Computed values

HSE06 gives Cu3AgHg2Sn2Te8 (space group C2) (remark: doubtful: it includes the strain energy of another functional's geometry) a mixing energy relative to Cu2HgSnTe4 and Ag2HgSnTe4 in the I-42m structure of 1.955 meV atom⁻¹.